crystal  system  method  remark  diffusion cross-section Q⁽¹⁾ at E = 100 eV [Å²]  diffusion cross-section Q⁽¹⁾ at E = 300 eV [Å²]  diffusion cross-section Q⁽¹⁾ at E = 1000 eV [Å²]  diffusion cross-section Q⁽¹⁾ at E = 3000 eV [Å²]
an isolated pair of neutral Zn and Au atoms  lowest electronic state found, classical scattering by the repulsive part of the potential, by centre-of-mass energy  scalar-relativistic LDA  not checked against measurements  4.61  2.98  1.68  0.945